First-principles data

r²SCAN run on monoclinic RhNbO4 (space group P21, no. 4) finished: magnetization M = 0.0 μB/atom
r²SCAN run on rhombohedral Y2Au4ZnIn (space group R-3m, no. 166) finished: mean atomic volume = 20 Å³ per atom
r²SCAN run on orthorhombic TaV2Si (space group Ama2, no. 40) finished: computed E_gap = 0.0 eV
HSEsol run on trigonal BaSn2Br6 (space group P-31m, no. 162) finished: formation energy = -1.3 eV per atom